{"compound": "Cd₃Mg₃Te₂Se₄", "space_group": "P4̄m2, no. 115", "method": "r2SCAN+rVV10", "mean atomic volume [Å³/atom]": 30}
{"compound": "Th₄Ge₃Bi", "space_group": "Pmmm, no. 47", "method": "r2SCAN+rVV10", "mean atomic volume [Å³/atom]": 30}
{"compound": "MnTh₃", "space_group": "Cmcm, no. 63", "method": "r²SCAN", "mean atomic volume [Å³/atom]": 28}
{"compound": "ZrTlCsF₈", "space_group": "C2/c, no. 15", "method": "HSE06", "mean atomic volume [Å³/atom]": 14}